Calculations on near-interface Sn_In plus F in an a-HfO₂/a-In₂O₃ stack (3.0 Å deep in a-In₂O₃, measured from interface 1) with DFT (r2SCAN) (remark: one site in one model; includes a wider rearrangement of the stack; not checked against measurements) yield a binding energy of F relative to interstitial F at 5.8 Å into the amorphous In₂O₃, positive for bound, EF at the a-In₂O₃ VBM of -0.47 eV.